Calculated properties

Task: estimate the r2SCAN result for a Ga atom (bonded to 4 O; to 5 O without the defect; 1.95 Å from the defect) at an O vacancy (charge +2; the missing O was bonded to 1 In and 2 Ga; nearest metals Ga at 2.0 Å, In at 2.6 Å, Zn at 2.8 Å, Ga at 2.8 Å and Ga at 3.2 Å) in underdense amorphous InGaZnO<sub>4</sub> of density 5.24 g/cm³ (remark: such values missed their lab check; a learned potential made the glass; includes a lasting rearrangement of the glass).
Answer: C_Q(⁷¹Ga) 8.9 MHz and quadrupolar asymmetry 0.55

Task: estimate the RPBE on rescaled rev-vdW-DF2 geometries result for Ta_Al in RuAl(110) (top surface layer, Al/Ru-terminated) (remark: the same calculation in rev-vdW-DF2 missed its lab check on pure metals).
Answer: substitutional energy of Ta at the Al site (μ_Ta and μ_Al from the pure solids) -0.01 eV and impurity segregation energy, E(this site) − E(same site type 4.2 Å deep) 0.46 eV